Relaxed structures from a DFT study of the etch step (*N)2(*NH)SiH + H2O(g) → (*N)2SiH(OH)···*NH2 (H2O adding across the Si-N back bond (to *NH)) on β-Si3N4(0001) with 6.0 Si-H and 6.0 NH per nm²

They can include metastable forms, forms that only their symmetry keeps from distorting, and reference structures, such as a clean host or a free molecule. Many lattices were held, and may come from another functional. Learned potentials proposed many of the starting structures, and made any amorphous part.

A slab (38 H, 60 N, 1 O and 45 Si atoms), relaxed in r2SCAN+rVV10 with the first 60 atoms held:
144
Lattice="13.1581 0 0 -6.5791 11.3953 0 0 0 22.5" pbc="T T F"
H 10.907 0.976 6
H 6.859 1.361 6
H 1.971 1.461 6
H 4.328 4.775 6
H 0.28 5.159 6
H 8.55 5.26 6
H -2.251 8.573 6
H 6.859 8.958 6
H 1.971 9.058 6
H 4.546 1.866 6.36
H -0.657 2.727 6.36
H 9.269 3.005 6.359
H -2.033 5.664 6.36
H 5.922 6.525 6.36
H 2.689 6.803 6.359
H 4.546 9.463 6.36
H -0.657 10.323 6.36
H -3.89 10.602 6.359
N 8.772 0 7.197
Si 10.487 0.212 7.197
Si 7.731 1.379 7.197
Si 1.52 2.207 7.197
N -0.203 2.392 7.197
N 4.609 2.426 7.197
N 8.752 2.779 7.197
N 2.193 3.798 7.197
Si 3.908 4.011 7.197
Si 1.152 5.177 7.197
Si 8.099 6.006 7.197
N -1.97 6.225 7.197
N 6.376 6.191 7.197
N 2.173 6.577 7.197
N -4.386 7.597 7.197
Si -2.672 7.809 7.197
Si 7.731 8.975 7.197
Si 1.52 9.804 7.197
N -0.203 9.989 7.197
N 4.609 10.023 7.197
N -4.406 10.375 7.197
N 4.386 0 8.649
N 10.985 1.02 8.649
N 1.97 1.372 8.649
N 6.783 1.406 8.649
Si 5.059 1.591 8.649
Si -1.152 2.42 8.649
Si 9.251 3.586 8.649
N -2.193 3.799 8.649
N 4.406 4.818 8.649
N 0.203 5.205 8.649
N 8.549 5.171 8.649
Si -1.52 5.389 8.649
Si 5.427 6.218 8.649
Si 2.672 7.384 8.649
N 4.386 7.597 8.649
N -2.173 8.617 8.649
N 1.97 8.969 8.649
N 6.782 9.003 8.649
Si 5.059 9.188 8.649
Si -1.152 10.017 8.649
Si -3.908 11.183 8.649
N 8.772 0 10.108
Si 10.487 0.202 10.091
Si 7.738 1.385 10.093
Si 1.508 2.211 10.092
N -0.219 2.391 10.102
N 4.614 2.412 10.103
N 8.76 2.791 10.103
N 2.193 3.798 10.109
Si 3.909 4 10.094
Si 1.162 5.184 10.093
Si 8.09 6.01 10.093
N -1.962 6.211 10.104
N 6.362 6.191 10.102
N 2.182 6.59 10.103
N -4.385 7.597 10.108
Si -2.669 7.798 10.093
Si 7.741 8.982 10.092
Si 1.509 9.808 10.094
N -0.219 9.99 10.104
N 4.618 10.012 10.105
N -4.399 10.389 10.104
N 10.957 1.027 11.528
N 1.976 1.389 11.531
N 6.787 1.383 11.53
N 4.384 4.823 11.53
N 0.216 5.185 11.532
N 8.566 5.188 11.531
N -2.195 8.618 11.533
N 1.984 8.989 11.532
N 6.795 8.983 11.53
Si 5.072 1.589 11.568
Si -1.158 2.405 11.568
Si 9.245 3.6 11.567
Si -1.499 5.387 11.567
Si 5.42 6.205 11.566
Si 2.667 7.402 11.567
Si 5.08 9.19 11.57
Si -1.163 10.002 11.568
Si -3.925 11.197 11.572
N -2.19 3.797 11.682
N 4.389 7.6 11.679
N -2.201 11.392 11.688
N 4.602 2.493 12.949
N 8.696 2.74 12.948
N 6.439 6.163 12.948
Si 10.462 0.253 12.993
Si 7.695 1.348 13.004
Si 1.57 2.203 13.005
N -0.141 2.355 12.956
Si 3.898 4.056 13.006
Si 1.125 5.155 13.006
Si 8.144 5.992 13.005
N -1.964 6.286 12.953
N 2.121 6.548 12.952
Si -2.673 7.843 13.006
Si 7.7 8.925 13.003
Si 1.558 9.789 13.008
N -0.147 9.959 12.951
N 4.619 10.103 12.953
N -4.482 10.346 12.97
N -4.375 7.591 13.15
N 2.194 3.806 13.154
N 2.187 11.393 13.151
H 4.554 1.942 13.797
H -0.577 2.746 13.784
H 9.175 2.995 13.802
H -2.01 5.732 13.8
H 5.984 6.479 13.795
H 2.623 6.787 13.798
H 4.668 9.59 13.826
H -0.603 10.273 13.799
H -3.872 10.485 13.77
H 10.917 1.056 14.155
H 2.04 1.405 14.154
H 6.783 1.363 14.167
H 4.371 4.842 14.165
H 0.208 5.165 14.166
H 8.589 5.193 14.168
H -2.212 8.635 14.167
H 6.775 8.913 14.153
H 2.003 8.994 14.171
H -6.049 11.247 14.727
H 12.364 0.428 15.155
O 6.565 11.385 15.513

A slab (38 H, 60 N, 1 O and 45 Si atoms), relaxed in r2SCAN+rVV10 with the first 60 atoms held:
144
Lattice="13.1581 0 0 -6.5791 11.3953 0 0 0 22.5" pbc="T T F"
H 10.907 0.976 6
H 6.859 1.361 6
H 1.971 1.461 6
H 4.328 4.775 6
H 0.28 5.159 6
H 8.55 5.26 6
H -2.251 8.573 6
H 6.859 8.958 6
H 1.971 9.058 6
H 4.546 1.866 6.36
H -0.657 2.727 6.36
H 9.269 3.005 6.359
H -2.033 5.664 6.36
H 5.922 6.525 6.36
H 2.689 6.803 6.359
H 4.546 9.463 6.36
H -0.657 10.323 6.36
H -3.89 10.602 6.359
N 8.772 0 7.197
Si 10.487 0.212 7.197
Si 7.731 1.379 7.197
Si 1.52 2.207 7.197
N -0.203 2.392 7.197
N 4.609 2.426 7.197
N 8.752 2.779 7.197
N 2.193 3.798 7.197
Si 3.908 4.011 7.197
Si 1.152 5.177 7.197
Si 8.099 6.006 7.197
N -1.97 6.225 7.197
N 6.376 6.191 7.197
N 2.173 6.577 7.197
N -4.386 7.597 7.197
Si -2.672 7.809 7.197
Si 7.731 8.975 7.197
Si 1.52 9.804 7.197
N -0.203 9.989 7.197
N 4.609 10.023 7.197
N -4.406 10.375 7.197
N 4.386 0 8.649
N 10.985 1.02 8.649
N 1.97 1.372 8.649
N 6.783 1.406 8.649
Si 5.059 1.591 8.649
Si -1.152 2.42 8.649
Si 9.251 3.586 8.649
N -2.193 3.799 8.649
N 4.406 4.818 8.649
N 0.203 5.205 8.649
N 8.549 5.171 8.649
Si -1.52 5.389 8.649
Si 5.427 6.218 8.649
Si 2.672 7.384 8.649
N 4.386 7.597 8.649
N -2.173 8.617 8.649
N 1.97 8.969 8.649
N 6.782 9.003 8.649
Si 5.059 9.188 8.649
Si -1.152 10.017 8.649
Si -3.908 11.183 8.649
N 8.772 0 10.108
Si 10.488 0.201 10.092
Si 7.739 1.386 10.094
Si 1.51 2.212 10.092
N -0.218 2.391 10.104
N 4.615 2.414 10.102
N 8.763 2.79 10.103
N 2.193 3.799 10.108
Si 3.909 4.001 10.093
Si 1.161 5.184 10.093
Si 8.089 6.009 10.093
N -1.963 6.211 10.104
N 6.362 6.191 10.103
N 2.181 6.591 10.104
N -4.386 7.596 10.109
Si -2.67 7.798 10.094
Si 7.739 8.981 10.091
Si 1.508 9.809 10.093
N -0.219 9.99 10.104
N 4.618 10.011 10.103
N -4.4 10.388 10.104
N 10.966 1.019 11.529
N 1.983 1.392 11.529
N 6.79 1.388 11.531
N 4.383 4.824 11.531
N 0.214 5.183 11.533
N 8.568 5.187 11.53
N -2.199 8.621 11.532
N 1.982 8.99 11.532
N 6.79 8.975 11.528
Si 5.074 1.592 11.567
Si -1.156 2.398 11.571
Si 9.247 3.598 11.568
Si -1.502 5.388 11.568
Si 5.418 6.206 11.567
Si 2.663 7.403 11.567
Si 5.076 9.19 11.569
Si -1.164 10.004 11.568
Si -3.919 11.199 11.569
N 4.383 0.001 11.68
N -2.186 3.794 11.687
N 4.385 7.601 11.683
N 4.601 2.495 12.949
N 6.439 6.161 12.948
Si 10.465 0.26 13.003
Si 7.697 1.349 13.006
Si 1.579 2.204 13.002
N -0.14 2.339 12.968
N 8.699 2.74 12.95
Si 3.897 4.057 13.006
Si 1.123 5.157 13.006
Si 8.144 5.99 13.004
N -1.969 6.29 12.951
N 2.116 6.55 12.953
Si -2.677 7.851 13.008
Si 7.707 8.934 12.993
Si 1.554 9.793 13.006
N -0.151 9.956 12.953
N 4.612 10.098 12.955
N -4.482 10.345 12.952
N 2.186 11.393 13.15
N 2.193 3.809 13.152
N -4.381 7.593 13.151
H 4.556 1.942 13.796
H -0.567 2.782 13.774
H 9.211 2.964 13.795
H -2.001 5.742 13.802
H 5.976 6.443 13.803
H 2.611 6.794 13.802
H 4.51 9.533 13.791
H -0.609 10.267 13.8
H -4.059 10.645 13.823
H 10.92 1.066 14.153
H 2.047 1.406 14.152
H 6.781 1.364 14.167
H 4.368 4.843 14.167
H 0.204 5.161 14.165
H 8.587 5.192 14.167
H -2.21 8.634 14.17
H 6.786 8.928 14.157
H 2.008 8.997 14.168
H -0.157 0.484 14.711
H 6.617 10.473 15.218
O 6.575 11.386 15.527

A slab (38 H, 60 N, 1 O and 45 Si atoms), relaxed in r2SCAN+rVV10 with the first 60 atoms held:
144
Lattice="13.1581 0 0 -6.5791 11.3953 0 0 0 22.5" pbc="T T F"
H 10.907 0.976 6
H 6.859 1.361 6
H 1.971 1.461 6
H 4.328 4.775 6
H 0.28 5.159 6
H 8.55 5.26 6
H -2.251 8.573 6
H 6.859 8.958 6
H 1.971 9.058 6
H 4.546 1.866 6.36
H -0.657 2.727 6.36
H 9.269 3.005 6.359
H -2.033 5.664 6.36
H 5.922 6.525 6.36
H 2.689 6.803 6.359
H 4.546 9.463 6.36
H -0.657 10.323 6.36
H -3.89 10.602 6.359
N 8.772 0 7.197
Si 10.487 0.212 7.197
Si 7.731 1.379 7.197
Si 1.52 2.207 7.197
N -0.203 2.392 7.197
N 4.609 2.426 7.197
N 8.752 2.779 7.197
N 2.193 3.798 7.197
Si 3.908 4.011 7.197
Si 1.152 5.177 7.197
Si 8.099 6.006 7.197
N -1.97 6.225 7.197
N 6.376 6.191 7.197
N 2.173 6.577 7.197
N -4.386 7.597 7.197
Si -2.672 7.809 7.197
Si 7.731 8.975 7.197
Si 1.52 9.804 7.197
N -0.203 9.989 7.197
N 4.609 10.023 7.197
N -4.406 10.375 7.197
N 4.386 0 8.649
N 10.985 1.02 8.649
N 1.97 1.372 8.649
N 6.783 1.406 8.649
Si 5.059 1.591 8.649
Si -1.152 2.42 8.649
Si 9.251 3.586 8.649
N -2.193 3.799 8.649
N 4.406 4.818 8.649
N 0.203 5.205 8.649
N 8.549 5.171 8.649
Si -1.52 5.389 8.649
Si 5.427 6.218 8.649
Si 2.672 7.384 8.649
N 4.386 7.597 8.649
N -2.173 8.617 8.649
N 1.97 8.969 8.649
N 6.782 9.003 8.649
Si 5.059 9.188 8.649
Si -1.152 10.017 8.649
Si -3.908 11.183 8.649
N 8.771 0.001 10.108
Si 10.487 0.203 10.091
Si 7.738 1.385 10.094
Si 1.509 2.211 10.092
N -0.218 2.392 10.102
N 4.614 2.411 10.104
N 8.76 2.79 10.103
N 2.194 3.798 10.109
Si 3.91 4 10.094
Si 1.163 5.184 10.093
Si 8.09 6.009 10.093
N -1.962 6.211 10.104
N 6.363 6.19 10.102
N 2.184 6.59 10.104
N -4.385 7.596 10.109
Si -2.67 7.798 10.093
Si 7.741 8.981 10.091
Si 1.509 9.809 10.094
N -0.219 9.99 10.104
N 4.617 10.012 10.105
N -4.4 10.389 10.105
N 10.957 1.029 11.527
N 1.978 1.389 11.53
N 6.787 1.383 11.531
N 4.387 4.821 11.531
N 0.216 5.186 11.531
N 8.566 5.186 11.53
N -2.196 8.618 11.533
N 1.986 8.989 11.532
N 6.794 8.979 11.527
Si 5.071 1.588 11.57
Si -1.157 2.405 11.569
Si 9.246 3.598 11.567
Si -1.499 5.388 11.567
Si 5.421 6.204 11.567
Si 2.668 7.402 11.568
Si 5.079 9.19 11.57
Si -1.162 10.002 11.569
Si -3.926 11.196 11.574
N -2.189 3.797 11.685
N 4.39 7.599 11.68
N -2.202 11.391 11.691
N 8.696 2.739 12.949
N 6.441 6.161 12.948
Si 10.465 0.255 12.993
Si 7.695 1.347 13.005
Si 1.574 2.205 13.004
N -0.14 2.352 12.959
N 4.601 2.493 12.951
Si 3.899 4.057 13.007
Si 1.125 5.156 13.005
Si 8.145 5.988 13.005
N -1.962 6.288 12.953
N 2.12 6.548 12.953
Si -2.673 7.844 13.006
Si 7.698 8.92 13
Si 1.56 9.789 13.008
N -0.145 9.956 12.951
N 4.623 10.106 12.952
N -4.492 10.348 12.971
N 8.768 -0.001 13.149
N 2.195 3.808 13.15
N -4.374 7.588 13.15
H 4.546 1.939 13.797
H -0.572 2.764 13.779
H 9.188 2.982 13.8
H -2.002 5.735 13.801
H 5.985 6.477 13.796
H 2.617 6.791 13.801
H 4.689 9.601 13.829
H -0.602 10.264 13.801
H -3.896 10.497 13.779
H 6.771 8.904 14.147
H 10.92 1.059 14.153
H 2.05 1.41 14.152
H 6.783 1.362 14.168
H 4.371 4.841 14.167
H 0.208 5.161 14.165
H 8.591 5.187 14.165
H -2.213 8.641 14.165
H 2.005 8.995 14.172
H -6.109 11.219 14.588
H 12.413 0.474 15.197
O 6.597 11.332 15.435

A slab (38 H, 60 N, 1 O and 45 Si atoms), relaxed in r2SCAN+rVV10 with the first 60 atoms held:
144
Lattice="13.1581 0 0 -6.5791 11.3953 0 0 0 22.5" pbc="T T F"
H 10.907 0.976 6
H 6.859 1.361 6
H 1.971 1.461 6
H 4.328 4.775 6
H 0.28 5.159 6
H 8.55 5.26 6
H -2.251 8.573 6
H 6.859 8.958 6
H 1.971 9.058 6
H 4.546 1.866 6.36
H -0.657 2.727 6.36
H 9.268 3.005 6.359
H -2.033 5.664 6.36
H 5.922 6.525 6.36
H 2.69 6.803 6.359
H 4.546 9.463 6.36
H -0.657 10.323 6.36
H -3.89 10.602 6.359
N 8.772 0 7.197
Si 10.487 0.212 7.197
Si 7.731 1.378 7.197
Si 1.52 2.207 7.197
N -0.203 2.392 7.197
N 4.609 2.426 7.197
N 8.752 2.779 7.197
N 2.193 3.798 7.197
Si 3.908 4.011 7.197
Si 1.152 5.177 7.197
Si 8.099 6.006 7.197
N -1.97 6.225 7.197
N 6.376 6.19 7.197
N 2.173 6.577 7.197
N -4.386 7.597 7.197
Si -2.672 7.809 7.197
Si 7.731 8.975 7.197
Si 1.52 9.804 7.197
N -0.203 9.989 7.197
N 4.609 10.023 7.197
N -4.406 10.375 7.197
N 4.386 0 8.649
N 10.985 1.02 8.649
N 1.97 1.372 8.649
N 6.782 1.406 8.649
Si 5.059 1.591 8.649
Si -1.152 2.42 8.649
Si 9.251 3.586 8.649
N -2.193 3.798 8.649
N 4.406 4.818 8.649
N 0.203 5.205 8.649
N 8.549 5.171 8.649
Si -1.52 5.39 8.649
Si 5.427 6.218 8.649
Si 2.672 7.384 8.649
N 4.386 7.597 8.649
N -2.173 8.617 8.649
N 1.97 8.969 8.649
N 6.782 9.003 8.649
Si 5.059 9.188 8.649
Si -1.152 10.017 8.649
Si -3.908 11.183 8.649
Si 10.494 0.191 10.086
Si 7.748 1.373 10.086
Si 1.507 2.187 10.139
N -0.223 2.406 10.09
N 4.625 2.42 10.1
N 8.764 2.785 10.1
N 2.193 3.779 10.116
Si 3.905 4 10.092
Si 1.164 5.163 10.093
Si 8.086 6.016 10.091
N -1.947 6.223 10.105
N 6.361 6.196 10.101
N 2.17 6.583 10.101
N -4.383 7.598 10.109
Si -2.667 7.807 10.096
Si 7.745 8.988 10.094
Si 1.506 9.8 10.097
N -0.219 9.991 10.104
N 4.623 10.007 10.105
N -4.389 10.388 10.107
N 2.204 11.385 10.108
N 10.979 1.016 11.531
N 6.812 1.356 11.519
Si -1.209 2.433 11.492
N 4.356 4.849 11.515
N 0.22 5.124 11.544
N 8.551 5.191 11.53
N -2.196 8.631 11.533
N 1.972 8.973 11.538
N 6.796 8.977 11.534
N 1.899 1.356 11.597
Si 5.106 1.615 11.563
Si 9.223 3.608 11.562
Si -1.492 5.403 11.566
Si 5.413 6.208 11.561
Si 2.66 7.386 11.567
Si 5.083 9.182 11.567
Si -1.169 10.023 11.568
Si -3.919 11.209 11.583
N 4.389 0.03 11.682
N 10.948 3.82 11.659
N 4.381 7.6 11.682
N 4.8 2.602 12.93
N 8.708 2.73 12.942
N 6.429 6.164 12.945
N -1.955 6.302 12.949
N 2.125 6.506 12.948
N 4.615 10.092 12.947
Si 10.457 0.239 12.995
Si 7.701 1.341 12.999
N -0.213 2.398 12.951
Si 3.919 4.064 12.997
Si 1.167 5.087 13.004
Si 8.132 5.99 13.007
Si -2.682 7.858 13.005
Si 7.707 8.933 13.008
Si 1.546 9.78 13.009
N -0.155 9.966 12.955
N -4.439 10.308 12.954
N 2.222 3.735 13.192
N 8.776 7.582 13.158
N 2.189 11.382 13.153
Si 1.744 2.043 13.267
H -0.525 1.601 13.514
H -0.461 3.181 13.558
H 2.986 1.346 13.758
H 4.69 2.031 13.759
H 9.169 3.004 13.801
H -1.976 5.762 13.805
H 5.961 6.441 13.799
H 2.651 6.727 13.786
H 4.575 9.541 13.797
H -0.607 10.304 13.796
H -3.951 10.573 13.801
H 4.353 4.89 14.147
H 0.213 5.08 14.145
H 10.946 1.026 14.154
H 6.802 1.348 14.17
H 8.572 5.178 14.163
H -2.214 8.634 14.173
H 6.787 8.95 14.167
H 1.992 8.981 14.171
O 0.997 1.556 14.74
H 1.658 1.176 15.323
